DFT results

According to HSE06 on r2SCAN geometries, an O atom (bonded to 2 In, 1 Ga and 1 Zn; 2.41 Å from the defect) at an O vacancy (charge +2; the missing O was bonded to 2 In and 2 Zn; nearest metals In at 2.0 Å, Zn at 2.2 Å, Zn at 2.3 Å, Ga at 3.4 Å and Ga at 3.8 Å) in amorphous InGaZnO4 of low density (5.24 g/cm³) (remark: such values missed their lab check; a learned potential made the glass; includes a lasting rearrangement of the glass) has a ¹⁷O quadrupolar coupling constant C_Q of 3.59 MHz.